Calculated properties

When a (0 0 1)-oriented surface of magnesium rhodium antimonide (Mg5Rh6Sb) (Immm) is calculated with r²SCAN, the surface energy is 1.70 J/m2.